OsRuAs4 (P2/m); PET-MAD-S 1.6 (machine-learned potential) (remark: without LO-TO splitting); highest optical phonon frequency at Γ 313 cm-1
InAlPSb (Pmm2), +2% biaxial strain in the (001) plane; PET-OMat-S (machine-learned potential) (remark: without LO-TO splitting); highest optical phonon frequency at Γ 333 cm-1
ordered EuS0.5Te0.5 (P4/mmm); r2SCAN (remark: without LO-TO splitting); highest optical phonon frequency at Γ 154 cm-1
Zr2CN (P4/mmm), ε_[001] = -3%, uniaxial; PBE (remark: without LO-TO splitting); highest optical phonon frequency at Γ 583 cm-1
B2 YZn (Pm-3m), -2% biaxial strain in the (111) plane; PBEsol (remark: without LO-TO splitting); highest optical phonon frequency at Γ 162 cm-1
ordered In0.5Al0.5BP2 (Amm2), ε_[001] = +2%, uniaxial; PBEsol (remark: without LO-TO splitting); highest optical phonon frequency at Γ 653 cm-1
CdGa2O4 (R3m); GFN1-xTB (tight binding) (remark: without LO-TO splitting); highest optical phonon frequency at Γ 592 cm-1
BaSnZr2O6 (Amm2); PBE (remark: without LO-TO splitting); highest optical phonon frequency at Γ 686 cm-1
PbSn2Se3 (P-3m1), -4.5% uniaxial strain along [0001]; PBEsol (remark: without LO-TO splitting); highest optical phonon frequency at Γ 157 cm-1
ordered Sn0.25Ge0.5Si0.25O2 (Pmmm); PBE (remark: without LO-TO splitting); highest optical phonon frequency at Γ 843 cm-1
HfZr3S8 (P-4m2); MACE-MPA-0 (machine-learned potential) (remark: without LO-TO splitting); highest optical phonon frequency at Γ 330 cm-1
TiNiAl2 (P3m1); PBE (remark: without LO-TO splitting); highest optical phonon frequency at Γ 328 cm-1
WC-type niobium mononitride; PBEsol (remark: without LO-TO splitting); highest optical phonon frequency at Γ 548 cm-1
BAl3P2As2 (P3m1); r²SCAN+D3(BJ) (remark: without LO-TO splitting); highest optical phonon frequency at Γ 683 cm-1
ordered InP0.5As0.5 (P-4m2), [110]–[001] shear strain: +2.4%; PET-OMAD-S (machine-learned potential) (remark: without LO-TO splitting); highest optical phonon frequency at Γ 299 cm-1
In6N5P (Cm); GFN1-xTB (tight binding) (remark: without LO-TO splitting); highest optical phonon frequency at Γ 429 cm-1
TiTaW6 (Pmmm); EAM (force field) (remark: without LO-TO splitting); highest optical phonon frequency at Γ 283 cm-1
GaAl2Sb3 (P3m1), under 1 GPa; PBEsol (remark: without LO-TO splitting); highest optical phonon frequency at Γ 329 cm-1
Y2SbBi (R-3m); PET-OMat-S (machine-learned potential) (remark: without LO-TO splitting); highest optical phonon frequency at Γ 165 cm-1
Ag3CuCl2Br2 (R-3m); LDA (remark: without LO-TO splitting); highest optical phonon frequency at Γ 241 cm-1
Ca2AgO6I (Fm-3m); PBEsol (remark: without LO-TO splitting); highest optical phonon frequency at Γ 632 cm-1
ordered Al0.5Ga0.5P (P-4m2); PBE (remark: without LO-TO splitting); highest optical phonon frequency at Γ 423 cm-1
NaAsSe2 (R-3m); PBEsol (remark: without LO-TO splitting); highest optical phonon frequency at Γ 227 cm-1
AlGaBi2 (P4/mmm); PBEsol (remark: without LO-TO splitting); highest optical phonon frequency at Γ 145 cm-1